Formula, Symmetry, Case, Theory, Remark, Result
MoIr, R-3m, "neutral C interstitial, 32-atom cell", r²SCAN+SOC, -, density of electronic states g(E) within roughly 0.4 eV on either side of the Fermi level 0.786 states/eV per atom
Cu3Au-type Au₃Li, -, "point defect Pd_{Li}, 25% Pd", r²SCAN, -, lattice parameter a 4.040 Å; average distance from the dopant site to its 12 nearest neighbors 2.875 Å; atomic volume change ΔΩ/Ω0 1.224 %
GST-124 (GeSb₂Te₄), -, "neutral point defect Te_{Ge} in a sheet, 28-atom cell", BLYP, doubtful, ionization energy 4.1 eV
Pb6S3Se2Te, C2/m, -, PET-MAD-S 1.6 (machine-learned potential), -, formation energy from the elements -0.7 eV atom⁻¹
ordered KBr₀.₂₅Cl₀.₇₅, Im-3m, -, GGA-PBE, -, atomic volume 29 Å^3/atom
cadmium(II) telluride (CdTe), -, "neutral point defect v_{Te}, 32-atom cell, Te-rich", MACE-MPA-0 (machine-learned potential), -, defect formation enthalpy ΔHf 2.5 eV
CuAl, P-6m2, "point defect Pb_{Cu}, 1 in 18", r²SCAN, -, density of electronic states g(E) within roughly 0.4 eV on either side of the Fermi level 0.306 states/eV per atom
Y₂TaNbO₈, C2, "neutral point defect Nb_{Y} (site 2 of 2), 24-atom cell, from the pure elements", SevenNet-0 (machine-learned potential), -, defect formation enthalpy ΔHf 5.4 eV
InAlO₃, C2/m, -, SevenNet-l3i5 (machine-learned potential), -, bulk elastic modulus 139 GPa
In5AlP6, Pm, -, PET-OMat-S (machine-learned potential), -, bulk elastic modulus 62 GPa
BP, Imm2, "As substituting for P, under -1.2% of biaxial strain in the (110) plane, 1 in 16", PET-OMAD-S (machine-learned potential), -, substitution energy E_sub 1.0 eV
ordered CuCl₀.₅Br₀.₅, P2₁3, "neutral point defect Br_{Cl}, 32-atom cell", B3LYP, -, calculated maximum gap around the Fermi energy 2.370 eV; calculated ε(lowest unoccupied) − ε(highest occupied) 2.370 eV
Ta₆SnSb, Pm-3, -, SevenNet-l3i5 (machine-learned potential), -, Voigt–Reuss–Hill shear modulus 54.68 GPa; Young's modulus E in the Hill approximation 149.1 GPa; highest phonon frequency at q = 0 for the cell used in the calculation 193.9 1/cm; mixing enthalpy with respect to Pm-3n Ta₃Sb and Pm-3n Ta₃Sn -4.847 meV per atom; isotropic Poisson ratio (VRH) 0.363; aggregate compressional wave velocity VP 4.165 km/s
ordered Zr₀.₂₅Ti₀.₇₅Si₂, Amm2, "point defect Ge_{Si} (next to 2 Si and 4 Ti), 12.5% Ge", optB88-vdW, -, density of electronic states g(E) within roughly 0.4 eV on either side of the Fermi level 0.302 states/eV per atom
TaTiAl₈, P2/m, "point defect Pb_{Al} (site 1 of 4), 1 in 32", revPBE, doubtful: it includes the strain energy of another functional's geometry, substitution energy E_sub 1.4 eV
Pd₃P, -, "(010) film, about 7 Å thick", GGA-PBE, -, density of electronic states g(E) within roughly 0.2 eV on either side of the Fermi level 0.369 states/eV per atom